Simulation summary

formula  case  theory  ECN of Dy  average bond length of Dy [angstrom]  ECN of Zr  average bond length of Zr [angstrom]  ECN of O  average bond length of O [angstrom]
tetragonal (P42/nmc) ZrO2 with Dy on 12.5% of the cation sites and compensating vacancies on 3.12% of the O sites  stress-free, one quasi-random Zr28Dy4O62 cell  r2SCAN+rVV10  7.8  2.342  6.7  2.155  3.5  2.174